Simulation summary

K2NiF4-type Ca2GeO4, biaxially strained by +1.5% in the (001) plane, cell otherwise fixed by LDA => CBM effective mass 0.45 m_0
ordered Sn1.5SiGe0.5N4 [Cm], under 10 GPa pressure by PBEsol => hole effective mass m_h* harmonically averaged over directions 0.701 m_0
Li2Bi2O2SSe [P4mm] by SevenNet-l3i5+D3(BJ) (machine-learned potential) (remark: without LO-TO splitting) => highest optical phonon frequency at Γ 509 cm-1
Gd2Si2O7 [C2/m] by HSE06 => CBM effective mass 0.53 m_0
Ti4Mn [I4/m] by LDA => N(E) within ~0.2 eV of E_F 1.237 states/eV per atom
Sr4Al6O12Te [I-43m] by r²SCAN => CBM effective mass 0.38 m_0
LaNi2Ga [P6_3/mmc] by r²SCAN => N(E) within ~0.2 eV of E_F 0.687 states/eV per atom, modulus of rigidity (Hill average) 34.33 GPa, E_VRH 91.60 GPa, C11 172.2 GPa, C12 73.54 GPa, C13 56.93 GPa
ordered YAl0.25In0.75O3 [P-1] by MACE-MPA-0 (machine-learned potential) => bulk modulus 158 GPa
BaSb2O6 [P-31m], at the lattice parameters of PbSb2O6 by PBE0@PBE => calculated E_g (direct) 5.479 eV
Ge3C4 [C2/m] by rMS-RPBEl => calculated E_g (direct) 1.158 eV
2H-YCuO2 by MN15-L (remark: doubtful) => CBM effective mass 0.78 m_0
Ti3Si5C8 [P3m1], -2% biaxial strain in the (11-20) plane by PBEsol => V/N 11.0 A^3/atom
TlSbF6 [R-3] by MS1 => E_form -2.23 eV per atom
La3FeAl2O9 [Cmmm], +1.6% uniaxial strain parallel to [010] by r²SCAN => net spin moment 0.33 Bohr magnetons per atom
BePb3S4 [I-42m] by r²SCAN => CBM effective mass 0.88 m_0
RuPt2Ni2Ga5 [P4mm] by MVS => N(E) within ~0.2 eV of E_F 0.371 states/eV per atom